Computed values

Formula & Symmetry & System & Theory & Remark & Electron effective mass m* [m₀] \\
\hline
NbSe2Cl2 & - & 2D form, +1% in-plane uniaxial strain perpendicular to the shortest lattice vector & GGA-PBEsol & - & 1.74 \\
orthorhombic AlBN2 & Pmm2 & - & DFT-LDA & - & 0.51 \\
orthorhombic Li3AuI4 & Amm2 & - & PBEsol+U & - & 0.23 \\
NiN4H6O4 & C2/m & at 6 GPa & vdW-DF-cx & - & 1.24 \\
monoclinic C10H9BrClNO2 & P2_1 & - & rVV10 & - & 4.25 \\
Pb4SnSe2Te3 & R3m & - & TASK & doubtful & 0.23 \\
trigonal MgZnO2 & P3m1 & +3% [11-20] uniaxial strain, lateral dimensions fixed & rSCAN & - & 0.27 \\
BeZn4Se4Te & R3m & - & GGA-PBEsol & - & 0.11 \\
tetragonal LaYLu2O6 & P4/mmm & - & r²SCAN & - & 0.74 \\
orthorhombic HgZnSe2 & Pmc2_1 & - & HSE & - & 0.07 \\
monoclinic silyl fluoride & P2_1/c & - & HSE06+D3 & - & 0.98 \\
triclinic C14H6Mn2O6 & P-1 & at p = 6 GPa & r2SCAN+D3(BJ) & doubtful & 5.18 \\
cubic lithium gallium nitride & Ia-3 & (110) biaxial strain, ε = -2% & GGA-PBEsol & - & 0.37 \\
tetragonal Li2SrNb2O7 & I4/mmm & - & TASK & - & 0.47 \\
monoclinic Cs2CaCd2S4 & C2/m & - & r2SCAN+SOC & - & 0.31 \\
orthorhombic Cs4Au2AsP & Amm2 & -1.6% [100] uniaxial strain & GGA-PBEsol & - & 0.36 \\